{"formula": "SnHfGeSiO₈", "sg": "No. 44", "xc": "GGA-PBEsol", "energy of mixing from SnGe2SiO8 and SnHf2SiO8 in the Imm2 structure [meV/atom]": 18.61}